At the r2SCAN-D4//ωB97X-D3(BJ) level, the gas-phase reaction Si(CH3)3(OCH3) + Si(O)(OSiH3)3 → Si(CH3)3(OCH2) + Si(OH)(OSiH3)3 (second reactant: a molecular model of a non-bridging oxygen, which is an Si-O radical; surface modeled: silica) (remark: not checked against measurements) shows an enthalpy of reaction at 298 K of -110.8 kJ mol⁻¹.